Calculated properties

compound  symmetry  method  volume [Å³ per atom]
sulvanite-type Cu₃TaTe₄  -  r2SCAN+rVV10  25.7
wolframite-type FeMoO4  P2/c  r2SCAN+U  10.8
WSeS  P3̄m1, #164  HSE06+D3  17.8
Sr₂TiWN₄  P4mm, #99  DFT-r2SCAN  14.9
IrPdIn₂  Fm3̄m, #225  DFT-r2SCAN  17.1
Cu₃Si₂  R3̄m, #166  DFT-r2SCAN  12.2
1T-ZrSe2  P-3m1  r2SCAN+rVV10  25.6
Tl₃In₃Se₂S₄  C2/m, #12  DFT-r2SCAN  25.2
BeHg₆  R3̄, #148  DFT-r2SCAN  23.6
K₄(O₂)Br₂  I4/mmm, #139  r2SCAN+rVV10  27.5
Sb₂Te₂S  R3̄m, #166  r2SCAN+rVV10  30.0
Tl4SrPbTi2S8  P2  r2SCAN+rVV10  26.4
antiperovskite Mg₃PN  -  DFT-r2SCAN  14.3
LaZnGa2AlP4O  P3m1  DFT-HSE06  19.9
BaLa₂S₄  I4̄2d, #122  DFT-r2SCAN  25.7
Nb3TeI3Cl4  P3m1  r2SCAN+rVV10  28.3
K2Sn2S3  I213  r2SCAN+rVV10  31.2
CaGd₂BeAl₂Si₂O₁₂  I4₁/acd, #142  DFT-r2SCAN  10.5
Cu(BF₄)F  P2₁2₁2₁, #19  r2SCAN+U+rVV10  11.0
GeSbSe  Pnna, #52  r2SCAN+D4  30.0
orthorhombic DyAlO₃  -  DFT-r2SCAN  10.1
pyrochlore Tl₂Ru₂O₇  -  DFT-r2SCAN  12.1
ordered Zr₀.₅Ti₀.₅  Pmmn, #59  DFT-r2SCAN  20.6
PdO₂  Pa3̄, #205  r2SCAN+rVV10  9.7
PtCuAs  C2/m, #12  DFT-r2SCAN  16.1
ordered Rb₂Mg₁.₅Hg₁.₅Te₄  C2, #5  r2SCAN+rVV10  35.9
Ga2AlN3  Imm2  DFT-r2SCAN  11.1
FeTi2SbO8  C2/m  r2SCAN+U  10.8
Cd₂TiNbO₆  R3̄, #148  DFT-HSE06  14.8
BaCoN  Pnma  DFT-r2SCAN  19.9
GaAsHI  P3m1  r2SCAN+rVV10  24.5
AtBr  Pnma, #62  HSE06+D3  35.7